Computed values

β-GaS (P63/mmc); r2SCAN+rVV10; D_calc: 3.91 g/cc; energy above the convex hull of competing phases: -93 meV/atom; cohesive energy: 3.81 eV/atom; vs experimental value: density = 3.86 g/cm³ (hexagonal (lamellar))
Ni4LiSi (#65); r2SCAN meta-GGA; λ⟨ω²⟩ (r2SCAN, with any SOC correction): 103 meV²; Allen-Dynes logarithmic average frequency ω_ln (r2SCAN, any SOC correction included): 21.3 meV; depairing current density J_d of the defect-free crystal: 0.00 MA/cm²